Calculated properties

r²SCAN ΔSCF on HSE06 geometries run on SiO2/Si(111), Si atom (bonded to 3 O at 1.62 to 1.63 Å and 1 Si at 2.38 Å; 1.3 Å from the defect's centre; 6.0 Å into the amorphous SiO2 from the interface) at an O vacancy (charge 0; 5.1 Å into the amorphous SiO2 from the interface) in a stack (remark: atoms' shifts narrowly missed their lab check; one small model of the interface; the frozen core made Si's shifts 12% too large in test molecules; includes this model's interface dipole) finished: core-level Si 2p binding-energy shift (relative to the mean line inside the Si without the defect) = 3.17 eV
r²SCAN ΔSCF run on c-Si, gallium–vacancy pair (V_{Si}–Ga_{Si}), charge +1, atom: Si with 3 Si at 2.34 to 2.37 Å and 1 Ga at 2.37 Å, 2.4 Å from the defect (remark: such values missed their lab check; one k-point can split like atoms by about 0.3 eV; the frozen core may make Si's shifts 10 to 20% too large) finished: core-level Si 2p binding-energy shift (relative to the perfect crystal) = -0.07 eV, initial-state part of the Si 2p shift (relative to the perfect crystal) = -0.01 eV, final-state (screening) part of the Si 2p shift (relative to the perfect crystal) = -0.06 eV
HSE06 ΔSCF on r²SCAN geometries run on 4H-CSi, carbon vacancy, 4H polytype, charge -2, on the C site with 4 Si at 1.89 Å, atom: Si with 3 C at 2.14 to 2.16 Å and 3 Si at 2.46 to 2.47 Å, 1.2 Å from the defect (remark: such values missed their lab check; the frozen core may make Si's shifts 10 to 20% too large) finished: core-level Si 2p binding-energy shift (relative to the same site in the perfect crystal) = -1.37 eV, core-level Si 2p binding-energy shift (relative to the mean over Si's sites in the perfect crystal) = -1.35 eV
PBEsol ΔSCF on HSE06 geometries run on SiO2/4H-SiC structure with polar interfaces, Si atom (bonded to 3 O at 1.62 to 1.69 Å and 1 C at 1.85 Å; 2.6 Å from the defect's centre; 0.9 Å into the amorphous SiO2 from the interface at the C face (000-1) of 4H-SiC) at an O vacancy (charge +2; 1.7 Å into the amorphous SiO2 from the interface at the C face (000-1) of 4H-SiC) in a stack (remark: atoms' shifts narrowly missed their lab check; one small model of the interface; the frozen core made Si's shifts 12% too large in test molecules) finished: core-level Si 2p binding-energy shift (relative to the same atom without the defect) = 0.52 eV, initial-state part of the Si 2p shift (relative to the same atom without the defect) = 0.71 eV, final-state (screening) part of the Si 2p shift (relative to the same atom without the defect) = -0.19 eV